When thermal ALD of Rh on Rh(111) from Rh(EtCp)(CO)2, then chd (doses: 10 Pa for 2 s then 100 Pa for 10 s, with 5 s purges, chd: 1,3-cyclohexadiene) is calculated with a mean-field microkinetic model on RPBE//rev-vdW-DF2 (worse than guessing on published processes) (remark: this model missed its lab check; the model has no sink for the precursor's carbon, so any that stays limits growth; unlimited, CVD-like growth from an endless supply of gas, with solid C favoured), the net Rh gain per ALD cycle at a substrate temperature of 200 °C is 16 atoms/nm², the net Rh gain per ALD cycle at a substrate temperature of 300 °C is 170 atoms/nm² and the net Rh gain per ALD cycle at a substrate temperature of 400 °C is 200 atoms/nm².
When a freestanding (110)-oriented monoclinic ZrO2 (P21/c) thin film with a thickness of 8 cation layers (with 1 HCl taken up on each face per 39 Å² cell) is calculated with r²SCAN+rVV10 (remark: the same calculation in HSE06 missed its lab check; sensitive to the arrangement of H; the k-mesh can miss a band edge), the ionisation potential from the bulk valence band maximum averaged over the two faces is 8.14 eV.
When the 12 O atoms (those within 4 Å of the defect) at an O vacancy holding one H (charge +1; as H on metal; the missing O was bonded to 4 Ga; nearest metals Ga at 1.8 Å, Ga at 2.0 Å, Ga at 2.2 Å, Ga at 2.2 Å and Ga at 3.3 Å) in amorphous InGaO_x (In/Ga = 1/2) is calculated with r²SCAN (remark: not checked against measurements; a learned potential made the glass; without the cell's charged background, about 0.2 eV higher per unit of positive charge), the average initial-state O 1s core-level binding energy shift relative to the same atoms in the defect-free structure is 0.20 eV.
We ran LAK on Au2PbP2 (Cmcm, #63) (r2SCAN structure, axes a < c < b) and found that its specific Sharvin conductance, (111) plane is 0.523 ×10¹⁵ S/m².
When an H atom (of a hydroxyl; nearest O at 0.973 and 2.54 Å; its O has In at 2.17 Å (which has 6 O), In at 2.24 Å (6 O), In at 2.34 Å (6 O); H at 1.79 Å) at an O vacancy holding two H (charge +2; as one H on metal and a hydroxyl; the missing O was bonded to 3 In and 1 Zn; nearest metals In at 2.0 Å, In at 2.5 Å, In at 2.6 Å, Zn at 2.6 Å and In at 3.6 Å) in amorphous In-Ga-Zn-O (In:Ga:Zn = 5:1:3) is calculated with r²SCAN (remark: such values missed their lab check, which had only other elements; a learned potential made the glass), the C_Q (e²qQ/h) of ²H is 0.276 MHz and the EFG asymmetry parameter η is 0.04.
We ran r²SCAN+rVV10 on the reaction Si-O + H2 → Si-H + H-O of one molecule with one Si-O bond in organosilicate glass (SiCOH) in porous form (methyl:Si = 2:3, cell formula Si27C18O45H54) (at one 1.62 Å bond picked for a low transition state, with the attacked Si bonded to 3 O and 1 C, and the leaving O to 2 Si at an angle of 136° to the bond, in the product) (remark: the glass is a bond-switching model) and found that its interatomic distance from the attacked Si center to the leaving-group O is 3.31 angstrom, its Si–H distance (attacked atom to the molecule's attacking atom) is 1.47 angstrom, its H···H distance (attacking atom of the molecule to transferred atom) is 2.51 angstrom and its O(leaving)–H(transferred) distance is 0.97 angstrom.
When an O atom (bonded to 3 Ga at 1.83 to 1.87 Å) in amorphous GaZnO_x (Ga/Zn = 2/1) (defect-free, quenched sample 2) is calculated with HSE06 on r²SCAN geometries (remark: such values missed their lab check; a learned potential made the glass), the nuclear quadrupole coupling constant C_Q of ¹⁷O is 5.78 MHz.
We ran r²SCAN+rVV10 on an undercoordinated Si atom with three O neighbours near the interface in model 2 of SiO2 on Si(001) (2.6 Å into the amorphous SiO2 from interface 1, total charge 0, reaction: Si• + H2 → Si-H + H) (remark: one path at one site in one model; the reactants have a lower arrangement; the products have a lower arrangement; the same calculation in HSE06 missed its lab check) and found that its total-energy change from initial to final state is 0.17 eV.
When the aqueous reaction GeH3-OH + HCl (Ge-O bond cleavage) (3 further explicit waters, etchant at 1 mol/L, its parts already together, associative path) is calculated with LC-ωPBE-D3(BJ)/SMD//B3LYP-D4 (remark: this method missed its lab check; no saddle was found, so a constrained structure stands in for it), the ΔG‡(TS2) with respect to the separated reactants for Ge–O bond scission at 25 °C is -0.2 kJ/mol.
We ran PBEsol at r²SCAN's lattice on the C interstitial adjacent to the H interstitial in elemental silicon (charge 0, C1 symmetry) and found that its d(C–H) at the defect (64-atom host supercell, 1 k-point) is 1.116 angstrom.
When S on O's site in HfZrO4 (Pc) (an ordered alloy, in its lowest form at each charge) is calculated with DD-r²SCAN (remark: not checked against measurements), the relaxation volume (charge state +2, electron reservoir at the VBM) is 13.6 Å^3, the charge-state +2 relaxation volume, Fermi level pinned to the conduction band edge is 17.9 Å^3, the formation energy shift per percent of tensile biaxial (001) strain, q = +2, at EF = EV is -242 meV/% and the ∂E_form/∂ε for [100] uniaxial loading with free lateral relaxation, tensile strain positive, charge +2, Fermi energy at the VBM is -71 meV/%.
We ran harmonic transition-state theory on RPBE//rev-vdW-DF2 on the elementary step Al(N(CH3)2)Cl2* ⟶ AlCl2* + N(CH3)2* on Al/Ni-terminated NiAl(110) and found that its lg(k_fwd/s⁻¹) at 200 °C is 4.9, its lg(k_fwd/s⁻¹) at 300 °C is 6.5, its lg(k_fwd/s⁻¹) at 400 °C is 7.6, its log10 of the reverse rate constant in s⁻¹ at 300 °C, per site at unit coverages is 12.0 and its common logarithm of the reaction probability per molecule striking the surface from the gas at 300 °C is -4.3.
When the gas-phase dissociative electron attachment e⁻ + Mo(PhEt)(CO) → Mo(PhEt)⁻ + CO (PhEt: ethylbenzene) is calculated with B2GP-PLYP-D3(BJ)//ωB97X-D3(BJ) (remark: not checked against measurements), the thermochemical reaction threshold ΔE(0 K) is 1.60 eV.
We ran detailed balance with unit sticking on rev-vdW-DF2 on NH3 adsorbate on Ni-terminated δ-Ni2Si(100) (lattice axes b < a < c) (remark: this method missed its lab check on binding energies) and found that its log10 of the thermal desorption rate constant k_des in s⁻¹ at 200 °C is 3.1, its log10 of the thermal desorption rate constant k_des in s⁻¹ at 300 °C is 5.2 and its log10 of the thermal desorption rate constant k_des in s⁻¹ at 400 °C is 6.6.
We ran harmonic transition-state theory on r²SCAN+rVV10//rev-vdW-DF2 on RuCl2(CO)3* + H* → RuCl(CO)3* + HCl* on Ru/Si-terminated CsCl-type RuSi(110) (remark: the same calculation in rev-vdW-DF2 missed its lab check on barriers) and found that its log10 of the site-normalized forward rate constant in s⁻¹ at unit coverages, 200 °C is 2.1, its log10 of the site-normalized forward rate constant in s⁻¹ at unit coverages, 300 °C is 4.1, its log10 of the site-normalized forward rate constant in s⁻¹ at unit coverages, 400 °C is 5.5 and its log10 of the reverse rate constant in s⁻¹ at 300 °C, per site at unit coverages is 8.5.
We ran r²SCAN on an O atom (bonded to 3 Ga; 3.63 Å from the defect) at interstitial H (charge +1; as a hydroxyl; nearest metals Ga at 2.5 Å, Ga at 2.5 Å, Ga at 2.7 Å, Ga at 2.8 Å and Ga at 3.1 Å) in amorphous In-Ga oxide (In:Ga = 1:5) (remark: not checked against measurements; a learned potential made the glass; without the cell's charged background, about 0.2 eV higher per unit of positive charge; with the core hole its sign may differ) and found that its initial-state O 1s core-level binding energy shift relative to the O average in the defect-free film is 0.29 eV and its initial-state O 1s core-level binding energy shift relative to the same atom in the defect-free structure is 0.08 eV.